Simulation summary

the reaction Ta(CH3NCH2)(N(CH3)2)4* → Ta(N(CH3)2)4* + CH3NCH2* on Si-terminated TaSi2(10-12) was studied in optB88-vdW//rev-vdW-DF2 (remark: this method puts whole depositions too far uphill), where its surface reaction energy ΔE, each adsorbate in its own cell equals -1.31 eV.

Within scalar-relativistic r²SCAN, an isolated Al⁰–Co⁰ atom pair (lowest state found, a positive value means Co is the positive end of the dipole) is found to have a dipole moment at R = 0.45 Å of -0.27 D, a dipole moment at R = 0.5 Å of -0.45 D, a dipole moment at R = 0.6 Å of 2.07 D, a dipole moment at R = 0.7 Å of 1.32 D, a dipole moment at R = 0.8 Å of 3.03 D and a dipole moment at R = 0.9 Å of 2.94 D.

wurtzite Al0.75Sc0.25N with Ga on 16.7% of the cation sites ((0001) film at +1% biaxial strain, one quasi-random Al28Sc12Ga8N48 cell, uniform polarization reversal through the layered hexagonal structure) was studied in r²SCAN+rVV10 (remark: not checked against measurements), where its switching barrier E_b equals 265.8 meV per formula unit and its E_reversed − E_initial (dopants fixed in place) equals 4.7 meV per formula unit.

Within scalar-relativistic PBE0, an isolated Cd⁰–Os⁰ atom pair (lowest electronic state found, relative to the separated-atom limit) (remark: not checked against measurements) is found to have an energy relative to the separated atoms at R = 0.9 Å of 438.8 eV and an energy relative to the separated atoms at R = 1 Å of 273.1 eV.

The band of the Si-O stretch of O bonded to three Al and Si (mixed with the skeletal bend at Al bonded to six O; symmetric Al-O stretch of O bonded to three Al and Si; one mode per cell) at the reacting site after the step SiMe3(NMe2) → SiMe3* + NMe2* on clean alpha-Al2O3 (0001) (1.4 nm² supercell) was studied in DFT (PBEsol) (remark: not checked against measurements; the product may have lower forms; less sure, as it couples to atoms that were held), where its out-of-plane IR intensity per cell equals 130 km/mol.

Within LC-ωPBE-D3(BJ)/SMD//B3LYP-D4, Sc–N bond cleavage in Sc(OH)2(H2O)-NHSc(OH)2(H2O) (a cluster model of ScN) by F⁻ in aqueous solution (3 additional explicit H₂O, etchant at 1 mol L⁻¹, path starting with binding of the new group at the metal center) (remark: this method missed its lab check; includes the metal's uptake of water; the metal may hold too few waters; forms with a further bridge, which can be much lower, were left out) is found to have a Gibbs free energy of association of the separated reactants into the reactant complex at 25 °C of -20.3 kJ/mol, a Gibbs free energy of the first transition state (Sc-F bond formation) relative to the separated reactants at 25 °C of 1.3 kJ/mol, a ΔG(separated reactants → intermediate) at 25 °C, with the bond still intact and a new ligand other than water on the metal of -62.5 kJ/mol, a G(TS2) − G(separated reactants) for Sc–N bond breaking with H transfer at 25 °C of -16.8 kJ/mol and a ΔG of the product complex vs. separated reactants (25 °C) of -99.8 kJ/mol.

Within HSE06//r²SCAN+rVV10, the removal of one surface atom as H2O(g) on initially bare amorphous HfO2, after adsorbing 2.5 HF per nm² (1.20 nm² cell) (remark: not checked against measurements; a rebuilt layer, which a real surface needn't reach; an upper bound; one patch of a glass that a learned potential made) is found to have an E_removal (easiest site found, any ligands from the surface) of 2.05 eV.

The removal of one surface atom as NiBr2(g) on (010) surface of NiSi (indexed in Pnma with b as the shortest axis), initially clean, following adsorption of 14.2 bromine atoms per nm² (surface unit cell of 1.13 nm²) was studied in rev-vdW-DF2//r²SCAN+rVV10 (remark: not checked against measurements; a rebuilt layer, which a real surface needn't reach; an upper bound; the starting surface has a lower form), where its E_removal (easiest site found, any ligands from the surface) equals 2.97 eV.

The reaction RuCp2 → C10H9Ru* + H* (by C-H scission, on the surface's metal atoms; RuCp2 = bis(cyclopentadienyl)ruthenium) at a full inhibitor layer of butanethiol (bound by BuSH → C4H9S* + ½ H2; 5.6 per nm²) on TiN (100), bare (1.78 nm² surface unit cell) was studied in r²SCAN+rVV10 (remark: not checked against measurements; from a constrained structure, not a true saddle; the inhibitors move aside, over an unknown barrier; the reference layer relaxed to a lower form), where its apparent activation energy relative to the separated reactants equals 5.53 eV, its activation barrier from the adsorbed state equals 5.99 eV and its shift of the transition-state energy by the inhibitor, inhibited less uninhibited surface, each at its best site equals 4.79 eV.

Within r²SCAN+rVV10, t-phase ZrO2 (space group P42/nmc) with 12.5 cation% In and 12.5 cation% Ta (relaxed lattice parameters and positions (zero stress), one Zr24In4Ta4O64 SQS, no configurational averaging) is found to have a mean Bader charge on In atoms of 2.03 e, a mean Bader charge on Zr atoms of 2.70 e, a mean Bader charge on Ta atoms of 3.02 e and a mean Bader charge on O atoms of -1.33 e.

Within RPBE//rev-vdW-DF2, the reaction CH2F2* → CHF2* + H* on Rh(111) (remark: not checked against measurements) is found to have a surface reaction energy ΔE, each adsorbate in its own cell of 0.07 eV.

Within RPBE//rev-vdW-DF2, N2H4* → 2 NH2* on NH-precovered Ru(0001) (9.8 NH/nm²) (1.02 nm² surface supercell) (remark: the barrier may be too high, as the path starts above the reactants' lowest state; the layer rearranges into a higher form than its reference, and a lower one may exist) is found to have a TS energy shift, covered minus clean surface, gas-referenced of 1.51 eV.

thermal ALD of RhSi on silicon-terminated RhSi(011) (MnP structure type, b < a < c) with bis(ethylene)(cyclopentadienyl)rhodium as the precursor followed by SiH2I2 as the co-reactant (doses: 10 Pa for 2 s then 100 Pa for 10 s, with 5 s purges) was studied in a mean-field microkinetic model on optB88-vdW//rev-vdW-DF2 (worse than guessing on published processes) (remark: this model missed its lab check; the model has no sink for the precursor's carbon, so any that stays limits growth; some by-products' volatility is assumed; self-limited growth), where its net Rh GPC at 400 °C equals 5.0 atoms/nm² and its net Si GPC at 400 °C equals 6.7 atoms/nm².

Within ωB97X-D3(BJ), the abstraction Al(CH3)2Cl(g) + Cl(g) → Al(CH2)(CH3)Cl(g) + HCl(g) is found to have a first product's Hirshfeld charge on aluminum of 0.55 e, a d(Cl–H) of the new bond in the second product of 1.28 angstrom, a Cl–H Mayer bond order in the second product (new bond) of 0.99 and a Hirshfeld (stockholder) charge on the second product's Cl atom of -0.13 e.

Within transition-state theory on optB88-vdW//r²SCAN+rVV10, the reaction MoF6 → MoF5* + F* at a full inhibitor layer of ethanol (bound by EtOH + OH* → C2H5O* + H2O; 3.4 per nm²) on amorphous SiO2 with 4.1 OH/nm² (cell footprint 1.45 nm², gas pressure set to 10 Pa) (remark: not checked against measurements; one patch of a glass that a learned potential made; the product can fall back, so it assumes a further step that takes 1 s; the slab has a lower form; with estimated vibrations) is found to have a log10 of the site-normalized net reaction rate in s⁻¹ at 250 °C, with competing channels neglected of -12.6, a log10 of the site-normalized net reaction rate in s⁻¹ at 400 °C, with competing channels neglected of -12.8 and a log10 of the site-normalized net reaction rate in s⁻¹ at 550 °C, with competing channels neglected of -12.9.

Within PBE0-D3(BJ)/SMD//B3LYP-D4, the aqueous reaction Si(NHSiH3)2(NH2)-NHSiH3 + HF2⁻ (Si–N scission, SiN_x cluster model) (explicit solvation by 3 further H2O, 1 mol dm⁻³ etchant, by an associative mechanism) (remark: this method missed its lab check) is found to have a Gibbs free energy of association of the separated reactants into the reactant complex at 25 °C of 14.8 kJ/mol, a Gibbs free energy of the first transition state (Si-F bond formation) relative to the separated reactants at 25 °C of 39.4 kJ/mol, a G_rel of the 1st intermediate (adduct, T = 25 °C, referenced to separated reactants) of -23.0 kJ/mol, a free energy at 25 °C of the second activated complex (2 hydrogen transfers) relative to the sum of the individual reactant free energies of 44.9 kJ/mol, a relative Gibbs energy of the adduct INT2 (25 °C, separated reactants as zero) of 45.6 kJ/mol and a Gibbs free energy of the third intermediate (adduct) relative to the separated reactants at 25 °C of 15.8 kJ/mol.

the second transition state in the aqueous cleavage of the Si-O bond of Si(CH=CH2)(OH)2-OSiH3 (a cluster model of a low-k film or a silane's monolayer) by HF (3 further explicit waters, etchant at 1 mol/L, associative path; at this point: H transfer) was studied in B3LYP-D4/C-PCM, where its silicon–oxygen separation along the bond to the leaving group equals 1.862 angstrom and its imag. freq. (abs. value) equals 532 cm⁻¹.

Within r2SCAN meta-GGA, the recoil ejection of SiCl from the surface of Si(111):H (1 H per top Si) after H → Cl exchange at 2.6 sites/nm² (whole SiCl group kicked along the outward surface normal, 3 Si–Si bonds to the surface, group's Si atom 2.08 Å below the topmost atom, 1.15 nm² cell, 0 K) is found to have a mean length of its Si-Si bonds to the surface (before the kick) of 2.35 Å, a Si-Cl bond length within the group (before the kick) of 2.08 Å and a summed Bader atomic charges of the moiety before the momentum kick of -0.30 e.

The mean spectrum of 8 random O atoms in amorphous In-Ga-Zn oxide (In:Ga:Zn = 1:1:2) (defect-free, quenched sample 4, 1 eV broadening, energy scale calibrated to ZnO's measured peak) was studied in r²SCAN with half a core hole (remark: not checked against measurements; a learned potential made the glass), where its O K-edge peak absorption cross section (single peak) equals 1.02 Mb.

The reaction SiH4(g) → SiH3* + H* (dissociative adsorption; SiH3 goes to the As atom and H to the Ga atom) at two bonded surface atoms (bare Ga and bare As) on clean GaAs (110) facet (surface cell area 1.35 nm²) was studied in ωB97M-V//r²SCAN+rVV10 (remark: not checked against measurements), where its adsorption energy prior to reaction, negative for binding equals -0.39 eV and its energy change on going from the separated reactants to the product equals -0.72 eV.

LuOs2Si2 (space group I4/mmm) (cell and coordinates from the r²SCAN meta-GGA) was studied in HSE06 hybrid DFT, where its areal ballistic conductance for transport normal to the (001) plane equals 0.668 ×10¹⁵ S/m², its areal ballistic conductance for transport normal to the (100) plane equals 0.541 ×10¹⁵ S/m², its areal ballistic conductance for transport normal to the (110) plane equals 0.502 ×10¹⁵ S/m², its areal ballistic conductance for transport normal to the (101) plane equals 0.570 ×10¹⁵ S/m² and its areal ballistic conductance for transport normal to the (111) plane equals 0.514 ×10¹⁵ S/m².

the gas-phase dissociative electron attachment e⁻ + AuMe(PF3) → Au(PF3)⁻ + CH3 was studied in B2GP-PLYP-D3(BJ)//ωB97X-D3(BJ) (remark: not checked against measurements), where its thermochemical threshold at 0 K equals 1.19 eV.

Within r²SCAN+rVV10 on r²SCAN geometries, one impact of a neutral 5 eV Cl atom on MoS2 in the monolayer limit (incident along the normal, aimed at a point 0.1 Å from the highest Mo atom, on a line that passes 1.77 Å from S at the top and 1.80 Å from S at the top, slab at 0 K, at the moment of the greatest force on the projectile) (remark: not checked against measurements; one trajectory, not a mean) is found to have a potential energy relative to the slab at rest and the projectile at infinity of 3.46 eV.

Within r2SCAN meta-GGA, an O atom (bonded to 2 In, 1 Ga and 1 Zn; 3.57 Å from the defect) at an O vacancy holding one H (charge -1; as H on metal; the missing O was bonded to 3 In; nearest metals In at 1.9 Å, In at 1.9 Å, In at 2.0 Å, Zn at 2.9 Å and Ga at 3.5 Å) in a-InGaZnO4 (cooling rate 3 K/ps) (remark: not checked against measurements; a learned potential made the glass; metals trap two of the electrons, and in HSE06 such forms are almost never as stable as charge +1; includes a lasting rearrangement of the glass; without the cell's charged background, about 0.2 eV higher per unit of positive charge; with the core hole its sign may differ) is found to have an O 1s XPS binding energy shift (initial-state approximation) referenced to the mean of all O sites in the defect-free film of 0.16 eV and a defect-induced initial-state shift in the O 1s binding energy of the same atom of -0.01 eV.